First-principles data

Compound  Case  Theory  Remark  Quadrupole coupling C_Q of ⁷¹Ga [MHz]
underdense amorphous InGaZnO4 of density 5.24 g/cm³  Ga atom (bonded to 4 O at 1.81 to 1.88 Å) (the 2nd highest in coupling of 4 such), defect-free, melt-quenched sample 3  r2SCAN with semicore states  such values missed their lab check; a learned potential made the glass  -9.9
a-InGaZnO (In:Ga:Zn = 2:3:1)  Ga atom (bonded to 4 O; 2.54 Å from the defect) at interstitial H (charge -1; as a hydroxyl; nearest metals Ga at 2.5 Å, Ga at 2.6 Å, Ga at 2.6 Å, In at 2.9 Å and In at 2.9 Å)  LAK on r2SCAN geometries  such values missed their lab check; a learned potential made the glass; it may ionize in a larger cell; metals trap two of the electrons, and in HSE06 such forms are almost never as stable as charge +1  -29.8
amorphous In-Ga-Zn oxide (In:Ga:Zn = 1:3:6)  Ga atom (bonded to 4 O; 3.67 Å from the defect) at interstitial H (charge +1; as a hydroxyl; nearest metals Ga at 2.4 Å, In at 2.6 Å, In at 2.6 Å, Zn at 2.7 Å and Zn at 2.9 Å)  HSE06 on r2SCAN geometries  such values missed their lab check; a learned potential made the glass  25.2
amorphous Ga2O3  Ga atom (bonded to 4 O; 2.93 Å from the defect) at an O vacancy holding one H (charge +1; as H on metal; the missing O was bonded to 3 Ga; nearest metals Ga at 1.7 Å, Ga at 2.0 Å, Ga at 2.0 Å, Ga at 2.9 Å and Ga at 3.1 Å)  HSE06 on r2SCAN geometries  such values missed their lab check; a learned potential made the glass  27.4